Computed values

DFT-HSE06 gives Ba2ZnGa (space group P4/mmm) a bulk modulus of 23 GPa.
PET-OMat-S (machine-learned potential) gives IrTaCa (space group P4/nmm, #129) a bulk modulus of 82 GPa.
DFT-PBEsol predicts that Zr4AuInN2 (space group P-6m2) has a bulk modulus of 158 GPa.
HSEsol predicts that CaYAg2Ge2 (space group P-3m1) has a bulk modulus of 67 GPa.